DFT results

| Crystal | Space group | Case | Functional | Remark | Result |
|---|---|---|---|---|---|
| NaAgO2 | C2/c | - | AM05 | - | computed bandgap 1.2 eV |
| TaNb6Au | Pm-3 | - | BLYP | - | cell volume per atom 19 Å3/atom |
| MnCdZnO3 | P-3m1, trigonal | - | r2SCAN+rVV10 | not the ground state | electronic DOS in a window of about ±0.4 eV centered on the Fermi energy 0.223 states/eV per atom; spin polarization around the Fermi energy 97.73 %; largest local magnetic moment (spin contribution) 4.383 Bohr magnetons |
| HfMo2SiC4 | P3m1, trigonal | in the unit cell of TiMo2SiC4 | DFT (PBEsol) | - | electronic DOS in a window of about ±0.2 eV centered on the Fermi energy 0.215 states/eV per atom |
| Tl2CdZnF6 | Fm-3m, cubic | in the unit cell of Cs2CdZnF6 | hybrid DFT (HSE06) | - | computed bandgap 5.3 eV |
| RbMgAgTe2 | I-4m2, tetragonal | in the unit cell of CsMgAgTe2 | r2SCAN0 | - | computed minimum vertical band gap 3.202 eV |
| CsKMg2As2 | P4mm, tetragonal | - | DFT (r2SCAN) | - | max. Γ phonon freq. (computed cell) 320.8 cm⁻¹ |
| Pt2Pb3Se2Te3 | R3m, rhombohedral | - | SevenNet-l3i5 (machine-learned potential) | - | lowest zone-centre optic mode frequency (negative when imaginary) -61.63 cm⁻¹ |
| SrGa2 (strontium digallide) | P6_3/mmc, hexagonal | - | hybrid DFT (HSE06) | - | computed bandgap 0.0 eV |
| CdSnGeO5 | C2/c | - | DFT (r2SCAN) | - | lowest zone-centre optic mode frequency (negative when imaginary) 27.43 cm⁻¹ |
| AgHg2GaTe4 | I-42m | - | DFT (PBEsol) | - | cell volume per atom 32 Å3/atom |
| Hf2MoPt | Fm-3m | - | hybrid DFT (HSE06) | - | electronic DOS in a window of about ±0.2 eV centered on the Fermi energy 0.260 states/eV per atom; ⟨vF⟩ 4.188 10⁵ m/s |